Relaxed structures from a DFT study of Cd on In's site at the In core of the 30° Shockley partial in InP (F-43m)

They can include metastable forms and reference structures, such as a clean host or a free molecule. Learned potentials proposed many of the starting structures, and made any amorphous part.

The defect in the perfect supercell (CdIn287P288, charge -1), relaxed in r2SCAN:
576
Lattice="21.7031 -20.4618 0 21.7031 20.4618 0 0 0 16.707" pbc="T T T"
P 21.702 -17.905 0
In 24.113 -17.052 0.001
P 16.88 -14.493 0.001
P 24.113 -14.494 0.001
In 19.291 -13.641 0
In 26.526 -13.64 0
P 12.057 -11.083 0
P 19.291 -11.083 0
P 26.524 -11.084 0.001
In 14.468 -10.23 0
In 21.703 -10.231 0
P 14.468 -7.672 0
P 21.702 -7.673 0
P 28.928 -7.673 0.006
In 9.645 -6.82 0
In 16.88 -6.82 0
In 24.116 -6.822 0
P 9.645 -4.262 0
P 16.88 -4.262 0
P 24.117 -4.263 0
P 31.358 -4.27 -0.001
In 4.82 -3.41 0
In 12.056 -3.408 0
In 19.293 -3.41 0
P 4.822 -0.852 0
P 12.057 -0.852 0
P 19.293 -0.853 0
P 26.529 -0.855 -0.001
P 40.994 -0.856 0
P 33.756 -0.844 0.006
In 7.233 0.001 0
In 14.469 0.003 0
In 21.705 0 -0.001
P 7.234 2.558 0
P 14.469 2.559 0
P 21.704 2.557 -0.001
P 28.939 2.556 0
P 36.171 2.559 0.001
In 9.646 3.414 0
In 16.88 3.414 -0.001
In 24.116 3.41 -0.001
In 31.35 3.41 0
In 38.582 3.41 0
P 9.648 5.969 -0.001
P 24.114 5.968 -0.001
P 31.348 5.969 0
In 19.288 6.825 -0.001
In 26.526 6.82 0
In 33.76 6.82 0
P 19.288 9.38 -0.002
P 26.526 9.378 0
In 21.697 10.232 0
In 28.936 10.232 0
In 14.475 10.261 0.009
P 28.937 12.79 0
In 16.853 13.625 0.008
In 24.111 13.641 0
P 24.113 16.199 0
In 21.699 20.459 0
In 20.495 -17.053 2.088
P 20.496 -14.495 2.089
P 27.733 -14.493 2.088
In 15.673 -13.641 2.089
In 22.908 -13.642 2.089
P 15.674 -11.083 2.089
P 22.907 -11.084 2.089
P 30.146 -11.08 2.086
In 10.851 -10.23 2.089
In 18.085 -10.231 2.089
In 25.321 -10.231 2.088
P 10.851 -7.672 2.088
P 18.085 -7.673 2.089
P 25.315 -7.674 2.091
P 32.559 -7.667 2.08
In 13.262 -6.819 2.088
In 20.497 -6.821 2.088
In 27.729 -6.822 2.09
In 34.989 -6.837 2.064
P 6.028 -4.262 2.089
P 13.263 -4.262 2.089
P 20.498 -4.263 2.088
P 27.734 -4.263 2.089
P 34.961 -4.27 2.08
In 8.439 -3.409 2.089
In 15.675 -3.409 2.088
In 22.912 -3.411 2.087
In 30.153 -3.418 2.079
In 37.371 -3.421 2.078
P 1.205 -0.853 2.089
P 8.44 -0.852 2.089
P 15.675 -0.852 2.088
P 22.91 -0.853 2.088
P 30.144 -0.855 2.089
P 37.375 -0.857 2.086
In 3.615 0 2.089
In 10.851 0.003 2.089
In 18.087 0.001 2.088
In 25.324 -0.002 2.087
In 32.555 0.003 2.089
In 39.784 -0.005 2.086
P 3.617 2.558 2.089
P 10.852 2.558 2.089
P 18.087 2.557 2.087
P 25.321 2.556 2.088
P 32.553 2.563 2.091
P 39.788 2.556 2.088
In 6.029 3.413 2.088
In 13.263 3.415 2.088
In 20.498 3.411 2.088
In 27.734 3.408 2.088
In 34.966 3.409 2.089
P 13.263 5.969 2.087
P 20.497 5.968 2.087
P 27.732 5.967 2.088
P 34.965 5.969 2.089
In 8.443 6.826 2.086
In 15.677 6.819 2.091
In 22.908 6.821 2.088
In 30.143 6.821 2.088
P 15.677 9.368 2.091
P 22.908 9.378 2.087
P 30.143 9.379 2.088
In 10.859 10.24 2.078
In 18.082 10.233 2.09
In 25.318 10.231 2.088
P 18.096 12.789 2.091
P 25.321 12.789 2.088
In 20.499 13.639 2.091
In 27.73 13.642 2.088
P 20.496 16.198 2.087
In 22.904 17.05 2.088
P 21.702 -17.905 4.177
In 24.113 -17.052 4.177
P 16.879 -14.495 4.177
P 24.115 -14.494 4.177
In 19.29 -13.642 4.177
In 26.527 -13.639 4.176
P 12.056 -11.082 4.177
P 19.29 -11.084 4.177
P 26.528 -11.082 4.177
In 14.468 -10.23 4.177
In 21.703 -10.231 4.177
In 28.943 -10.229 4.174
P 14.468 -7.672 4.177
P 21.7 -7.673 4.178
P 28.939 -7.672 4.176
In 9.645 -6.819 4.177
In 16.879 -6.82 4.177
In 24.113 -6.821 4.178
In 31.358 -6.824 4.167
P 9.646 -4.262 4.177
P 16.88 -4.262 4.177
P 24.115 -4.263 4.177
P 31.35 -4.264 4.175
P 38.58 -4.266 4.173
In 4.821 -3.409 4.177
In 12.057 -3.408 4.177
In 19.293 -3.411 4.176
In 26.53 -3.412 4.176
In 33.766 -3.418 4.167
P 4.823 -0.852 4.177
P 12.057 -0.852 4.177
P 19.293 -0.854 4.176
P 26.526 -0.853 4.177
P 33.759 -0.855 4.176
P 40.992 -0.855 4.176
In 7.233 0.002 4.177
In 14.469 0.002 4.177
In 21.705 -0.001 4.176
In 28.941 -0.004 4.176
In 36.171 -0.006 4.174
P 7.235 2.559 4.177
P 14.469 2.558 4.177
P 21.704 2.557 4.176
P 28.937 2.557 4.177
P 36.171 2.555 4.177
In 9.647 3.415 4.177
In 16.882 3.408 4.178
In 24.116 3.409 4.176
In 31.348 3.412 4.179
In 38.581 3.407 4.177
P 9.647 5.971 4.176
P 16.883 5.962 4.178
P 24.115 5.967 4.176
P 31.347 5.971 4.178
In 12.06 6.828 4.175
In 19.292 6.821 4.177
In 26.526 6.82 4.176
In 33.76 6.821 4.178
P 12.059 9.382 4.173
P 19.294 9.376 4.177
P 26.526 9.378 4.176
In 14.474 10.234 4.174
In 21.702 10.231 4.177
In 28.936 10.232 4.176
P 14.468 12.789 4.179
P 21.709 12.788 4.179
P 28.938 12.79 4.176
In 16.879 13.635 4.174
In 24.116 13.641 4.178
P 24.114 16.199 4.177
In 19.286 17.046 4.175
In 21.699 20.46 4.177
In 20.495 -17.053 6.266
P 20.497 -14.494 6.266
P 27.733 -14.492 6.265
In 15.673 -13.642 6.265
In 22.909 -13.641 6.265
P 15.673 -11.084 6.266
P 22.909 -11.083 6.265
P 30.146 -11.081 6.265
In 10.851 -10.23 6.266
In 18.085 -10.231 6.265
In 25.323 -10.23 6.265
P 10.851 -7.672 6.266
P 18.083 -7.673 6.266
P 25.321 -7.672 6.265
P 32.554 -7.67 6.264
In 13.262 -6.819 6.266
In 20.495 -6.82 6.265
In 27.737 -6.822 6.265
In 34.969 -6.823 6.262
P 6.029 -4.262 6.265
P 13.263 -4.262 6.265
P 20.497 -4.263 6.265
P 27.733 -4.263 6.265
P 34.963 -4.263 6.264
In 8.439 -3.408 6.266
In 15.674 -3.409 6.265
In 22.911 -3.411 6.265
In 30.15 -3.415 6.265
In 37.376 -3.418 6.264
P 1.204 -0.853 6.266
P 8.44 -0.851 6.266
P 15.675 -0.852 6.265
P 22.909 -0.853 6.265
P 30.144 -0.854 6.265
P 37.375 -0.856 6.265
In 3.615 0 6.266
In 10.851 0.003 6.265
In 18.088 -0.002 6.265
In 25.322 -0.001 6.265
In 32.557 -0.005 6.265
In 39.785 -0.005 6.265
P 3.617 2.558 6.266
P 10.852 2.56 6.265
P 18.089 2.553 6.265
P 25.32 2.557 6.265
P 32.554 2.556 6.265
P 39.788 2.556 6.265
In 6.029 3.413 6.265
In 13.264 3.415 6.265
In 20.499 3.409 6.265
In 27.733 3.409 6.265
In 34.965 3.407 6.265
P 13.264 5.97 6.265
P 20.5 5.966 6.265
P 27.731 5.968 6.265
P 34.965 5.967 6.266
In 8.443 6.825 6.265
In 15.676 6.822 6.264
In 22.909 6.82 6.265
In 30.142 6.823 6.265
P 15.676 9.376 6.264
P 22.911 9.377 6.265
P 30.142 9.381 6.266
In 10.858 10.235 6.265
In 18.086 10.231 6.265
In 25.321 10.23 6.265
P 18.088 12.788 6.264
P 25.325 12.788 6.265
In 20.497 13.639 6.265
In 27.733 13.642 6.265
P 20.496 16.198 6.265
In 22.905 17.05 6.266
P 14.468 12.789 8.346
P 21.702 -17.905 8.354
In 24.113 -17.051 8.354
P 16.879 -14.495 8.354
P 24.115 -14.494 8.354
In 19.29 -13.642 8.354
In 26.527 -13.639 8.354
P 12.056 -11.082 8.354
P 19.29 -11.084 8.354
P 26.528 -11.082 8.354
In 14.468 -10.23 8.354
In 21.703 -10.231 8.353
In 28.943 -10.229 8.356
P 14.467 -7.672 8.354
P 21.7 -7.673 8.353
P 28.939 -7.672 8.353
In 9.646 -6.819 8.354
In 16.879 -6.82 8.354
In 24.113 -6.821 8.352
In 31.358 -6.824 8.362
P 9.646 -4.262 8.354
P 16.88 -4.262 8.354
P 24.115 -4.263 8.353
P 31.35 -4.264 8.354
P 38.58 -4.266 8.356
In 4.821 -3.409 8.354
In 12.057 -3.408 8.354
In 19.293 -3.411 8.354
In 26.53 -3.412 8.354
In 33.766 -3.418 8.362
P 4.823 -0.852 8.354
P 12.057 -0.851 8.354
P 19.293 -0.854 8.354
P 26.526 -0.853 8.353
P 33.759 -0.855 8.353
P 40.992 -0.855 8.354
In 7.233 0.002 8.354
In 14.469 0.002 8.354
In 21.705 0 8.354
In 28.941 -0.003 8.354
In 36.171 -0.006 8.356
P 7.235 2.559 8.354
P 14.469 2.558 8.354
P 21.704 2.557 8.354
P 28.938 2.557 8.353
P 36.171 2.555 8.354
In 9.647 3.415 8.354
In 16.882 3.408 8.352
In 24.116 3.41 8.354
In 31.348 3.412 8.352
In 38.581 3.407 8.354
P 9.647 5.971 8.354
P 16.883 5.962 8.351
P 24.115 5.967 8.354
P 31.348 5.971 8.353
In 12.06 6.828 8.355
In 19.292 6.821 8.353
In 26.526 6.82 8.354
In 33.76 6.821 8.354
P 12.059 9.382 8.356
P 19.294 9.376 8.353
P 26.526 9.378 8.355
In 14.474 10.234 8.355
In 21.703 10.231 8.353
In 28.936 10.232 8.354
P 21.709 12.788 8.351
P 28.938 12.79 8.355
In 16.879 13.635 8.355
In 24.117 13.641 8.353
P 24.114 16.199 8.354
In 19.286 17.046 8.355
In 21.699 20.46 8.354
In 20.495 -17.054 10.442
P 20.496 -14.495 10.442
P 27.733 -14.492 10.442
In 15.673 -13.641 10.442
In 22.908 -13.642 10.442
P 15.674 -11.083 10.442
P 22.907 -11.084 10.441
P 30.147 -11.08 10.444
In 10.851 -10.23 10.442
In 18.085 -10.231 10.442
In 25.321 -10.231 10.442
P 10.851 -7.672 10.443
P 18.085 -7.673 10.442
P 25.315 -7.673 10.439
P 32.559 -7.667 10.449
In 13.262 -6.819 10.442
In 20.497 -6.821 10.442
In 27.729 -6.822 10.44
P 6.028 -4.262 10.442
P 13.263 -4.262 10.442
P 20.498 -4.263 10.442
P 27.734 -4.263 10.441
P 34.961 -4.27 10.449
In 8.439 -3.409 10.442
In 15.675 -3.409 10.442
In 22.912 -3.411 10.442
P 1.205 -0.853 10.442
P 8.44 -0.852 10.442
P 15.675 -0.852 10.442
P 22.91 -0.853 10.442
P 30.144 -0.855 10.441
P 37.375 -0.857 10.444
In 3.615 0.001 10.442
In 10.851 0.003 10.442
In 18.087 0.001 10.442
In 25.324 -0.002 10.443
In 32.555 0.003 10.44
In 39.784 -0.005 10.444
P 3.617 2.558 10.442
P 10.852 2.558 10.442
P 18.087 2.557 10.443
P 25.321 2.556 10.442
P 32.553 2.562 10.439
P 39.787 2.556 10.442
In 6.029 3.413 10.442
In 13.263 3.415 10.442
In 20.498 3.411 10.442
In 27.734 3.408 10.442
In 34.966 3.409 10.442
P 13.263 5.969 10.444
P 20.497 5.968 10.443
P 27.732 5.967 10.442
P 34.965 5.969 10.442
In 8.443 6.827 10.444
In 15.677 6.819 10.438
In 22.908 6.821 10.442
In 30.143 6.821 10.442
P 15.678 9.367 10.438
P 22.909 9.378 10.443
P 30.143 9.38 10.442
In 18.082 10.233 10.439
In 25.318 10.231 10.443
P 18.097 12.789 10.438
P 25.321 12.789 10.443
In 20.499 13.639 10.439
In 27.73 13.642 10.443
P 20.497 16.199 10.444
In 22.904 17.05 10.443
In 34.989 -6.837 10.46
In 30.153 -3.418 10.45
In 37.371 -3.421 10.451
In 10.859 10.241 10.451
P 21.702 -17.905 12.531
In 24.113 -17.052 12.53
P 16.88 -14.493 12.53
P 24.113 -14.494 12.53
In 19.291 -13.641 12.53
In 26.526 -13.64 12.531
P 12.057 -11.083 12.531
P 19.291 -11.083 12.53
P 26.524 -11.084 12.53
In 14.468 -10.23 12.531
In 21.703 -10.231 12.53
In 28.939 -10.228 12.534
P 14.468 -7.672 12.531
P 21.702 -7.673 12.53
P 28.928 -7.673 12.523
In 9.645 -6.819 12.531
In 16.88 -6.82 12.531
In 24.115 -6.822 12.53
P 9.645 -4.262 12.531
P 16.88 -4.262 12.53
P 24.117 -4.263 12.53
P 31.358 -4.27 12.53
P 38.578 -4.27 12.537
In 4.82 -3.41 12.531
In 12.056 -3.408 12.531
In 19.293 -3.41 12.53
In 26.533 -3.415 12.531
P 4.822 -0.852 12.531
P 12.057 -0.852 12.53
P 19.293 -0.853 12.531
P 26.529 -0.855 12.53
P 40.994 -0.855 12.531
P 33.756 -0.845 12.523
In 7.233 0.002 12.53
In 14.469 0.003 12.53
In 21.705 0 12.53
In 28.943 -0.005 12.531
In 36.169 -0.003 12.534
P 7.235 2.558 12.53
P 14.469 2.559 12.531
P 21.704 2.557 12.531
P 28.939 2.556 12.53
P 36.171 2.559 12.53
In 9.646 3.415 12.53
In 16.88 3.413 12.531
In 24.116 3.41 12.53
In 31.35 3.41 12.53
In 38.582 3.41 12.531
P 9.648 5.969 12.531
P 16.879 5.968 12.531
P 24.115 5.968 12.531
P 31.348 5.969 12.53
In 12.059 6.836 12.532
In 19.289 6.825 12.53
In 26.526 6.82 12.531
In 33.76 6.82 12.531
P 12.062 9.385 12.537
P 19.288 9.38 12.531
P 26.526 9.378 12.531
In 21.697 10.232 12.53
In 28.936 10.232 12.531
In 14.475 10.261 12.52
P 14.47 12.787 12.529
P 21.703 12.79 12.532
P 28.937 12.79 12.531
In 16.854 13.625 12.519
In 24.111 13.641 12.531
P 24.114 16.199 12.531
In 19.278 17.044 12.532
In 21.699 20.459 12.531
In 31.354 -6.837 12.556
In 33.777 -3.411 12.556
In 20.498 -17.05 14.619
P 20.498 -14.492 14.619
P 27.728 -14.499 14.619
In 15.674 -13.642 14.619
In 22.909 -13.64 14.619
P 15.674 -11.083 14.619
P 22.908 -11.083 14.619
P 30.138 -11.094 14.618
In 10.851 -10.23 14.619
In 18.086 -10.231 14.619
In 25.321 -10.23 14.619
In 32.543 -10.201 14.618
P 10.851 -7.672 14.619
P 18.085 -7.672 14.619
P 25.318 -7.673 14.618
P 32.551 -7.674 14.618
In 13.262 -6.819 14.619
In 20.498 -6.821 14.619
In 27.736 -6.826 14.618
Cd 34.964 -6.821 14.615
P 6.028 -4.262 14.619
P 13.263 -4.262 14.619
P 20.498 -4.263 14.619
P 27.737 -4.265 14.618
P 34.965 -4.262 14.618
In 8.438 -3.409 14.619
In 15.675 -3.409 14.619
In 22.912 -3.412 14.618
In 30.157 -3.421 14.618
In 37.345 -3.411 14.618
P 1.204 -0.854 14.619
P 8.44 -0.852 14.619
P 15.675 -0.852 14.619
P 22.911 -0.854 14.618
P 30.147 -0.857 14.618
P 37.385 -0.845 14.619
In 3.613 -0.002 14.619
In 10.851 0.003 14.619
In 18.087 0.001 14.619
In 25.324 -0.002 14.618
In 32.56 -0.002 14.618
In 39.788 0.003 14.619
P 3.615 2.556 14.619
P 10.852 2.559 14.619
P 18.087 2.557 14.619
P 25.322 2.556 14.618
P 32.554 2.559 14.619
P 39.791 2.562 14.619
In 6.026 3.409 14.619
In 13.263 3.417 14.619
In 20.497 3.412 14.618
In 27.734 3.408 14.618
In 34.966 3.409 14.619
P 13.263 5.97 14.618
P 20.496 5.969 14.618
P 27.732 5.967 14.619
P 34.965 5.969 14.619
In 8.437 6.819 14.619
In 15.673 6.834 14.618
In 22.907 6.822 14.619
In 30.143 6.821 14.619
P 15.666 9.384 14.618
P 22.907 9.379 14.619
P 30.143 9.379 14.619
In 18.073 10.239 14.618
In 25.317 10.231 14.619
P 18.078 12.794 14.618
P 25.32 12.789 14.619
In 20.483 13.638 14.618
In 27.73 13.642 14.619
P 20.495 16.197 14.619
In 22.902 17.049 14.619
In 28.939 -10.228 16.703
In 31.353 -6.837 16.679
P 38.578 -4.27 16.699
In 26.533 -3.414 16.705
In 33.777 -3.41 16.679
In 28.943 -0.005 16.705
In 36.169 -0.003 16.703
P 16.879 5.968 16.705
In 12.059 6.836 16.705
P 12.062 9.385 16.699
P 14.469 12.787 16.702
P 21.702 12.79 16.705
In 19.278 17.044 16.705
